Relaxed structures from a DFT study of interstitial O at the threading mixed (a+c) dislocation in GaN (P63mc)

They can include metastable forms and reference structures, such as a clean host or a free molecule. Learned potentials proposed many of the starting structures, and made any amorphous part.

The defect in the dipole's cell (Ga336N336O, charge +1, net moment 1 μB), relaxed in r2SCAN:
673
Lattice="19.2073 -19.3712 2.4399 18.9034 19.3712 -3.2153 0 0 10.3674" pbc="T T T"
N 16.958 11.997 -1.866
N 21.709 9.218 -1.782
N 20.173 11.986 -1.76
N 23.34 11.996 -1.8
N 15.487 14.84 -1.805
N 18.737 14.766 -1.656
N 21.929 14.761 -1.638
Ga 28.031 7.477 -1.505
Ga 13.68 10.163 -1.549
Ga 26.449 10.169 -1.38
N 20.643 17.532 -1.428
N 17.469 17.562 -1.431
Ga 16.895 10.118 -1.276
Ga 15.346 12.942 -1.313
Ga 24.902 7.436 -1.209
Ga 20.116 10.134 -1.152
Ga 23.299 10.162 -1.186
Ga 24.942 12.915 -1.192
Ga 26.578 4.745 -1.136
Ga 18.543 7.353 -1.145
Ga 21.75 7.393 -1.092
Ga 18.582 12.896 -1.127
Ga 21.781 12.906 -1.092
Ga 17.172 15.692 -0.991
Ga 20.319 4.618 -0.919
Ga 23.486 4.658 -0.947
Ga 20.373 15.669 -0.936
Ga 28.355 2.152 -0.803
Ga 25.37 1.925 -0.698
N 31.015 2.195 -0.687
Ga 19.106 18.45 -0.706
Ga 35.483 0.975 -0.622
Ga 19.122 1.826 -0.629
Ga 22.261 1.872 -0.638
Ga 30.323 -0.476 -0.462
Ga 32.585 1.167 -0.434
N 32.599 4.767 -0.372
Ga 24.201 -0.889 -0.331
Ga 27.329 -0.794 -0.345
N 7.093 4.647 -0.281
Ga 12.85 0.535 -0.131
Ga 34.214 3.803 -0.103
N 10.362 4.58 -0.113
N 8.869 7.405 -0.064
Ga 26.206 -3.629 0.018
Ga 9.89 0.839 0.028
Ga 6.749 0.91 0.038
N 31.322 -4.391 0.142
Ga 3.601 0.918 0.053
N 10.527 10.22 0.1
N 12.122 7.332 0.22
Ga 16.792 -3.8 0.309
Ga 29.495 -3.571 0.255
Ga 5.461 3.699 0.263
Ga 8.665 3.666 0.33
N 29.534 4.837 0.282
N 13.722 4.412 0.403
N 27.991 7.472 0.436
N 13.724 10.187 0.424
Ga 31.116 3.858 0.486
Ga 7.219 6.474 0.453
Ga 11.933 3.575 0.557
Ga 10.433 6.417 0.64
N 15.328 7.29 0.589
N 26.408 10.183 0.565
Ga 31.279 -6.299 0.738
N 12.204 -4.77 0.716
N 24.888 7.422 0.736
N 16.917 10.128 0.69
N 15.379 12.972 0.655
Ga 15.399 -6.585 0.824
N 26.58 4.696 0.804
N 18.562 7.335 0.818
N 20.115 10.138 0.805
N 23.278 10.169 0.764
N 18.576 12.92 0.833
N 24.897 12.946 0.758
N 10.642 -7.432 0.874
N 17.121 4.508 0.922
Ga 29.623 6.607 0.908
N 21.755 7.379 0.862
Ga 12.083 9.209 0.868
N 21.753 12.93 0.861
N 33.484 -1.673 1.015
N 20.351 4.585 1.041
N 23.509 4.627 1.004
Ga 13.674 6.292 1.017
N 17.142 15.728 0.97
N 20.33 15.705 1.021
N 28.613 2.03 1.123
Ga 28.021 9.276 1.057
Ga 13.702 12.053 1.079
N 7.551 -7.386 1.226
Ga 13.846 -4.062 1.177
Ga 15.279 9.176 1.189
N 19.048 18.494 1.248
Ga 12.277 -6.582 1.324
N 9.227 -4.666 1.259
Ga 33.142 -3.552 1.261
N 35.441 1.009 1.338
N 16.005 1.639 1.346
N 19.157 1.783 1.33
N 22.313 1.838 1.318
N 25.464 1.882 1.254
Ga 26.501 6.544 1.305
Ga 24.879 9.254 1.334
N 30.316 -0.477 1.436
Ga 28.194 3.872 1.409
Ga 16.95 6.402 1.401
Ga 18.511 9.201 1.401
Ga 21.717 9.228 1.449
Ga 16.941 11.981 1.352
Ga 23.344 11.993 1.435
Ga 15.471 14.794 1.407
Ga 10.69 -9.23 1.491
N 6.164 -4.608 1.489
N 32.404 1.227 1.46
Ga 20.185 6.454 1.543
Ga 23.366 6.486 1.511
Ga 20.163 11.978 1.466
N 11.204 -1.987 1.557
N 24.236 -0.921 1.623
N 27.364 -0.838 1.599
Ga 15.596 3.512 1.58
Ga 18.716 14.744 1.567
Ga 21.912 14.746 1.592
N 8.064 -1.851 1.678
N 14.763 -1.367 1.698
N 17.901 -1.058 1.716
N 21.077 -0.965 1.655
Ga 18.799 3.655 1.739
Ga 25.121 3.745 1.672
Ga 9.165 -6.503 1.771
Ga 10.832 -3.824 1.841
N 4.905 -1.834 1.757
Ga 35.166 -0.862 1.754
N 12.832 0.567 1.798
Ga 21.983 3.703 1.762
N 34.175 3.845 1.824
Ga 17.443 17.535 1.79
Ga 20.614 17.512 1.799
N 23.033 -3.71 1.938
Ga 32.121 -0.616 1.948
N 19.874 -3.751 2.014
N 26.239 -3.665 1.978
N 3.618 0.941 2.008
N 6.771 0.939 1.992
N 9.904 0.883 1.979
Ga 23.943 0.953 2.036
Ga 27.132 1.053 1.965
Ga 30.417 1.579 2.02
N 23.088 -14.719 2.123
Ga 7.771 -3.709 2.128
Ga 17.66 0.829 2.098
Ga 20.789 0.91 2.071
N 19.927 -14.713 2.193
N 21.627 -6.486 2.184
N 24.821 -6.453 2.167
N 16.771 -3.885 2.246
N 29.5 -3.522 2.183
Ga 14.653 0.575 2.244
Ga 33.974 2.001 2.183
N 5.484 3.723 2.221
N 21.642 -11.975 2.269
N 24.838 -11.962 2.251
N 23.277 -9.22 2.258
N 26.494 -9.188 2.318
N 28.063 -6.383 2.321
Ga 4.639 -3.693 2.25
Ga 29.033 -1.631 2.329
N 8.696 3.702 2.293
N 16.82 -14.646 2.387
N 18.488 -11.962 2.429
N 20.1 -9.244 2.355
N 18.475 -6.541 2.366
Ga 19.549 -1.886 2.432
Ga 22.707 -1.839 2.375
Ga 25.868 -1.783 2.367
Ga 12.88 -1.404 2.4
Ga 9.711 -1.004 2.38
Ga 6.531 -0.931 2.448
N 31.046 3.65 2.399
N 7.241 6.494 2.413
Ga 19.674 -18.454 2.533
Ga 16.389 -2.039 2.526
Ga 3.363 -0.924 2.49
N 11.967 3.6 2.516
N 16.939 -9.26 2.613
N 10.469 6.436 2.606
Ga 21.502 -15.678 2.727
N 15.333 -11.944 2.745
N 31.348 -6.282 2.715
Ga 21.489 -4.622 2.683
Ga 24.665 -4.58 2.66
Ga 11.569 1.7 2.712
Ga 8.396 1.819 2.723
Ga 2.079 1.85 2.74
Ga 5.232 1.853 2.712
Ga 18.373 -15.663 2.845
Ga 23.24 -7.368 2.84
N 15.341 -6.563 2.763
Ga 27.923 -4.48 2.787
Ga 32.628 4.621 2.801
N 29.562 6.488 2.845
N 12.119 9.206 2.84
Ga 20.076 -12.91 2.942
Ga 23.235 -12.902 2.852
Ga 21.703 -10.148 2.935
Ga 24.881 -10.119 2.909
Ga 20.09 -7.408 2.946
Ga 26.445 -7.318 2.896
Ga 18.387 -4.686 2.851
Ga 7.112 4.618 2.941
Ga 28.088 -10.107 3.036
N 13.789 -9.242 3.002
N 13.728 -3.782 2.996
N 13.735 6.303 2.995
N 27.977 9.223 2.997
Ga 18.558 -10.157 3.114
Ga 29.678 -7.265 3.142
Ga 10.367 4.535 3.1
N 13.72 12.075 3.052
Ga 16.948 -12.87 3.173
N 12.207 -11.899 3.192
Ga 16.968 -7.443 3.228
N 33.131 -3.525 3.22
N 26.448 6.488 3.247
Ga 8.856 7.385 3.153
N 15.308 9.178 3.161
N 12.215 -6.53 3.264
Ga 15.317 -4.725 3.321
N 28.106 3.756 3.349
N 24.853 9.232 3.279
Ga 10.491 10.199 3.312
N 16.956 12.002 3.319
Ga 15.412 -10.151 3.441
N 10.639 -9.209 3.432
Ga 31.39 -4.433 3.384
N 16.976 6.384 3.366
Ga 12.082 7.302 3.429
N 18.524 9.2 3.362
N 21.71 9.218 3.402
N 20.172 11.989 3.424
N 23.34 11.995 3.385
N 15.483 14.854 3.38
N 15.534 3.523 3.518
Ga 29.762 4.679 3.521
N 20.176 6.431 3.5
N 23.335 6.452 3.461
N 18.731 14.776 3.529
N 21.927 14.763 3.546
Ga 13.821 -12.828 3.594
N 25.064 3.688 3.618
Ga 13.755 4.419 3.637
Ga 13.68 10.166 3.634
Ga 13.841 -7.448 3.662
N 9.106 -6.465 3.715
N 35.107 -0.819 3.711
N 18.76 3.624 3.697
N 21.938 3.66 3.715
Ga 28.057 7.426 3.672
N 10.736 -3.741 3.777
Ga 15.295 7.293 3.8
Ga 26.459 10.152 3.804
N 20.635 17.539 3.756
N 17.449 17.588 3.753
Ga 12.269 -10.111 3.859
N 32.082 -0.578 3.884
N 27.053 0.977 3.924
N 30.253 1.335 3.944
Ga 16.895 10.121 3.908
Ga 15.344 12.946 3.871
Ga 12.351 -4.73 3.962
N 17.613 0.787 4.047
N 20.738 0.86 4.023
N 23.883 0.897 3.989
Ga 26.615 4.724 4.045
Ga 18.545 7.354 4.039
Ga 24.914 7.426 3.973
Ga 20.117 10.136 4.031
Ga 23.303 10.159 3.997
Ga 24.946 12.91 3.992
Ga 10.711 -7.418 4.119
N 7.703 -3.66 4.074
N 33.865 2.087 4.118
Ga 17.076 4.558 4.135
Ga 21.755 7.392 4.091
Ga 18.58 12.902 4.056
Ga 21.781 12.907 4.091
N 4.584 -3.653 4.202
Ga 33.481 -1.733 4.237
N 14.615 0.546 4.176
Ga 23.5 4.654 4.236
Ga 17.167 15.707 4.192
Ga 20.371 15.673 4.248
N 22.658 -1.892 4.33
N 25.822 -1.844 4.323
N 28.961 -1.745 4.3
N 12.825 -1.329 4.336
N 9.65 -0.951 4.34
Ga 20.325 4.617 4.265
N 19.499 -1.941 4.387
N 3.303 -0.882 4.444
N 6.468 -0.883 4.404
Ga 28.553 2.088 4.35
N 19.674 -18.426 4.489
Ga 7.579 -7.387 4.469
Ga 9.257 -4.693 4.503
N 16.387 -2.118 4.477
Ga 32.173 1.308 4.507
Ga 22.28 1.871 4.542
Ga 25.427 1.921 4.469
Ga 19.098 18.456 4.481
N 21.441 -4.663 4.635
N 24.64 -4.616 4.62
Ga 30.307 -0.518 4.648
Ga 35.353 0.973 4.582
Ga 15.981 1.712 4.569
Ga 19.128 1.825 4.554
N 21.512 -15.658 4.681
Ga 6.158 -4.624 4.726
N 11.504 1.786 4.67
N 2.01 1.89 4.693
N 5.178 1.893 4.667
N 8.352 1.869 4.68
N 18.366 -15.643 4.795
N 23.242 -12.886 4.807
N 23.221 -7.383 4.794
N 18.311 -4.745 4.796
N 27.918 -4.54 4.757
Ga 11.151 -2.075 4.79
Ga 27.34 -0.8 4.825
N 32.541 4.746 4.768
N 20.065 -12.898 4.891
N 21.688 -10.147 4.886
N 24.887 -10.116 4.867
N 20.046 -7.429 4.893
N 26.451 -7.335 4.861
Ga 8.032 -1.885 4.905
Ga 14.733 -1.287 4.936
Ga 17.878 -0.998 4.938
Ga 21.048 -0.926 4.882
Ga 24.204 -0.885 4.852
N 7.089 4.646 4.903
N 28.114 -10.105 5.002
Ga 4.876 -1.855 4.986
Ga 34.174 3.822 5.044
N 16.917 -12.862 5.115
N 18.521 -10.161 5.058
N 29.719 -7.277 5.116
Ga 12.85 0.535 5.053
N 10.36 4.58 5.071
N 8.868 7.404 5.12
N 16.899 -7.479 5.171
Ga 19.857 -3.713 5.246
Ga 23.004 -3.677 5.165
Ga 26.204 -3.63 5.198
Ga 9.887 0.84 5.212
Ga 3.583 0.919 5.237
Ga 6.742 0.912 5.222
Ga 18.154 -17.505 5.26
N 15.2 -4.82 5.258
N 31.32 -4.379 5.327
N 10.527 10.218 5.284
Ga 19.975 -14.749 5.43
Ga 23.123 -14.746 5.354
N 15.354 -10.179 5.383
Ga 21.622 -6.461 5.416
Ga 24.8 -6.429 5.393
Ga 29.473 -3.551 5.416
Ga 5.456 3.698 5.447
N 12.121 7.331 5.403
N 13.756 -12.886 5.528
Ga 21.67 -11.986 5.502
Ga 24.847 -11.972 5.477
Ga 23.279 -9.212 5.488
Ga 26.477 -9.187 5.54
Ga 28.021 -6.375 5.539
Ga 16.789 -3.804 5.494
Ga 8.662 3.666 5.514
N 29.686 4.656 5.495
Ga 16.878 -14.7 5.629
Ga 20.122 -9.237 5.592
N 13.764 -7.49 5.602
Ga 18.492 -6.515 5.607
N 13.722 4.412 5.587
Ga 7.217 6.473 5.637
N 28.015 7.421 5.609
N 13.724 10.186 5.607
Ga 18.532 -11.983 5.669
Ga 11.932 3.575 5.74
N 26.42 10.163 5.748
N 12.204 -10.157 5.799
Ga 10.432 6.416 5.823
N 15.328 7.289 5.773
N 15.375 12.979 5.839
Ga 16.98 -9.276 5.854
Ga 31.276 -6.293 5.918
N 12.201 -4.78 5.9
Ga 31.312 3.772 5.919
N 24.898 7.413 5.92
N 16.917 10.13 5.873
N 23.282 10.164 5.947
N 24.902 12.937 5.94
Ga 15.391 -11.995 5.986
Ga 15.396 -6.595 6.009
N 26.604 4.683 5.987
Ga 29.647 6.517 6.04
N 18.562 7.336 6.002
N 21.758 7.377 6.045
N 20.116 10.137 5.988
N 18.577 12.919 6.015
N 21.755 12.927 6.044
N 10.643 -7.448 6.058
N 17.122 4.509 6.106
Ga 12.083 9.208 6.052
Ga 13.842 -9.281 6.246
N 33.484 -1.64 6.218
N 20.353 4.585 6.224
N 23.516 4.626 6.187
Ga 13.674 6.292 6.201
Ga 28.034 9.242 6.23
N 17.143 15.727 6.151
N 20.332 15.702 6.204
N 28.571 1.973 6.316
Ga 13.703 12.051 6.264
Ga 12.28 -11.952 6.439
N 7.554 -7.397 6.412
N 9.227 -4.672 6.443
Ga 13.844 -4.072 6.36
Ga 33.119 -3.567 6.423
N 25.449 1.879 6.427
N 31.978 1.884 6.378
Ga 15.279 9.175 6.373
N 19.058 18.491 6.434
Ga 12.276 -6.592 6.509
N 35.3 1.051 6.542
N 16.004 1.639 6.53
N 19.155 1.783 6.512
N 22.309 1.838 6.499
Ga 26.512 6.531 6.487
Ga 24.884 9.247 6.515
Ga 16.94 11.983 6.535
N 30.329 -0.553 6.607
Ga 28.208 3.829 6.559
Ga 16.95 6.402 6.584
Ga 18.512 9.202 6.584
Ga 21.719 9.227 6.632
Ga 20.164 11.976 6.65
Ga 23.346 11.989 6.618
Ga 15.467 14.801 6.593
Ga 10.697 -9.251 6.675
N 6.164 -4.612 6.673
N 11.203 -1.99 6.74
Ga 20.186 6.454 6.726
Ga 23.37 6.484 6.693
Ga 18.718 14.739 6.75
N 21.077 -0.964 6.839
N 24.237 -0.921 6.809
N 27.365 -0.849 6.781
Ga 15.595 3.512 6.762
Ga 25.126 3.742 6.849
Ga 21.914 14.742 6.775
N 8.063 -1.853 6.862
N 4.902 -1.834 6.941
N 14.764 -1.366 6.882
N 17.901 -1.058 6.9
Ga 18.799 3.655 6.921
Ga 21.984 3.704 6.943
Ga 9.168 -6.511 6.954
Ga 10.832 -3.828 7.025
Ga 35.158 -0.837 6.961
N 12.831 0.566 6.982
N 34.113 3.927 7.005
Ga 17.457 17.521 6.98
Ga 20.621 17.506 6.983
N 23.032 -3.711 7.122
Ga 32.069 -0.8 7.146
Ga 27.065 1.028 7.146
Ga 30.221 1.331 7.076
N 18.057 -17.46 7.215
N 19.873 -3.752 7.198
N 26.236 -3.671 7.16
N 3.601 0.943 7.191
N 6.765 0.939 7.175
N 9.902 0.881 7.163
Ga 23.928 0.953 7.217
N 23.081 -14.721 7.308
Ga 7.772 -3.712 7.311
Ga 17.659 0.829 7.281
Ga 20.785 0.911 7.254
Ga 33.801 2.084 7.312
N 19.913 -14.719 7.379
N 24.836 -11.963 7.435
N 23.275 -9.222 7.442
N 21.625 -6.487 7.367
N 24.82 -6.456 7.351
N 16.769 -3.886 7.431
Ga 4.639 -3.694 7.434
N 29.486 -3.529 7.355
Ga 14.651 0.575 7.427
N 5.478 3.722 7.404
N 21.638 -11.977 7.453
N 20.098 -9.245 7.539
N 26.493 -9.19 7.502
N 18.473 -6.542 7.55
N 28.062 -6.389 7.505
Ga 28.994 -1.671 7.54
N 8.693 3.701 7.476
N 16.804 -14.649 7.571
N 18.483 -11.965 7.613
Ga 19.549 -1.886 7.616
Ga 22.706 -1.841 7.559
Ga 25.862 -1.794 7.552
Ga 12.881 -1.407 7.583
Ga 9.711 -1.005 7.564
Ga 6.53 -0.932 7.632
N 7.24 6.493 7.596
Ga 19.627 -18.451 7.717
Ga 16.389 -2.039 7.709
Ga 3.36 -0.924 7.674
N 11.966 3.599 7.699
N 16.934 -9.263 7.796
Ga 24.662 -4.584 7.844
O 31.055 4.069 7.784
N 10.468 6.435 7.79
Ga 21.49 -15.679 7.911
N 15.328 -11.95 7.928
N 15.337 -6.566 7.947
N 31.348 -6.286 7.895
Ga 21.489 -4.623 7.867
Ga 11.568 1.699 7.895
Ga 8.393 1.819 7.906
Ga 2.059 1.852 7.92
Ga 5.225 1.853 7.894
Ga 18.352 -15.669 8.027
Ga 23.232 -12.903 8.036
Ga 23.238 -7.369 8.023
Ga 18.386 -4.687 8.034
Ga 27.919 -4.491 7.97
N 29.532 6.583 7.982
N 12.119 9.205 8.024
Ga 20.071 -12.913 8.125
Ga 21.701 -10.15 8.119
Ga 24.879 -10.121 8.093
Ga 20.089 -7.409 8.129
Ga 26.443 -7.322 8.08
Ga 7.109 4.618 8.125
Ga 32.73 4.817 8.097
Ga 28.087 -10.108 8.219
N 13.781 -9.25 8.185
N 13.725 -3.784 8.177
N 13.734 6.303 8.179
N 27.967 9.254 8.173
N 13.72 12.07 8.236
Ga 18.555 -10.158 8.297
Ga 29.677 -7.269 8.326
Ga 10.365 4.534 8.283
Ga 8.855 7.384 8.337
N 15.307 9.177 8.345
Ga 16.944 -12.872 8.358
N 12.201 -11.913 8.374
Ga 16.966 -7.444 8.411
N 12.212 -6.534 8.448
N 33.117 -3.506 8.39
N 26.442 6.505 8.433
Ga 15.316 -4.726 8.504
N 28.072 3.782 8.498
N 16.974 6.384 8.55
N 18.524 9.199 8.546
N 24.849 9.238 8.462
Ga 10.491 10.198 8.496
Ga 15.408 -10.153 8.619
N 10.638 -9.219 8.614
Ga 31.395 -4.449 8.577
N 23.331 6.454 8.644
Ga 12.081 7.302 8.613
Ga 13.815 -12.846 8.744
N 15.532 3.523 8.701
N 20.174 6.431 8.683
Ga 13.837 -7.453 8.844
N 25.047 3.689 8.797
Ga 13.754 4.419 8.821
Ga 29.593 4.866 8.75
N 9.107 -6.47 8.897
N 35.126 -0.818 8.906
N 18.756 3.624 8.879
N 21.93 3.66 8.897
Ga 12.264 -10.125 9.044
N 10.735 -3.744 8.96
N 32.099 -0.497 9.022
Ga 15.294 7.292 8.984
Ga 12.35 -4.733 9.146
N 26.967 0.964 9.099
N 30.042 1.443 9.055
N 17.609 0.787 9.23
N 20.727 0.859 9.206
N 23.852 0.891 9.171
N 34.03 2.101 9.247
Ga 10.709 -7.427 9.301
N 7.704 -3.663 9.257
Ga 17.073 4.558 9.319
N 4.586 -3.657 9.385
Ga 33.491 -1.728 9.439
N 14.613 0.547 9.36
N 22.656 -1.895 9.513
N 25.823 -1.848 9.507
N 28.979 -1.687 9.478
N 12.825 -1.331 9.519
N 9.651 -0.953 9.523
Ga 7.584 -7.4 9.65
N 19.499 -1.941 9.57
N 3.309 -0.884 9.628
N 6.471 -0.885 9.587
N 19.626 -18.416 9.672
Ga 9.257 -4.698 9.686
N 16.388 -2.116 9.66
N 21.443 -4.664 9.819
N 24.643 -4.616 9.804
Ga 15.978 1.713 9.753
N 5.19 1.894 9.848
N 21.5 -15.657 9.864
Ga 6.161 -4.63 9.908
N 27.927 -4.529 9.942
N 11.505 1.785 9.853
N 2.039 1.892 9.871
N 8.356 1.868 9.863
N 18.338 -15.633 9.976
N 23.241 -12.887 9.99
N 23.223 -7.384 9.978
N 26.453 -7.333 10.045
N 18.314 -4.741 9.979
Ga 11.152 -2.077 9.973
N 20.062 -12.898 10.074
N 21.689 -10.148 10.07
N 24.888 -10.116 10.051
N 20.048 -7.427 10.076
Ga 8.034 -1.887 10.088
Ga 14.734 -1.286 10.119
Ga 17.878 -0.997 10.121
Ga 21.047 -0.926 10.065
N 18.524 -10.155 10.241
N 28.114 -10.105 10.185
Ga 4.88 -1.859 10.169
N 16.915 -12.845 10.3
N 29.719 -7.279 10.3
Ga 23.005 -3.679 10.349
Ga 18.1 -17.489 10.435
N 16.904 -7.465 10.353
N 15.202 -4.811 10.441
Ga 19.859 -3.711 10.43
Ga 23.117 -14.747 10.537
Ga 19.963 -14.749 10.613
N 15.364 -10.14 10.561
Ga 21.624 -6.461 10.6
Ga 24.8 -6.429 10.578
N 13.764 -12.782 10.691
Ga 21.669 -11.986 10.686
Ga 24.846 -11.973 10.661
Ga 23.28 -9.212 10.672
Ga 26.478 -9.186 10.724
Ga 28.023 -6.373 10.724
Ga 16.865 -14.684 10.814
Ga 20.125 -9.234 10.776
N 13.767 -7.474 10.784
Ga 18.498 -6.508 10.79
Ga 18.536 -11.977 10.853
N 12.202 -10.119 10.983
Ga 16.991 -9.258 11.038
Ga 15.411 -11.941 11.168
Ga 13.846 -9.26 11.43
Ga 12.266 -11.903 11.619
N 18.138 -17.447 12.379
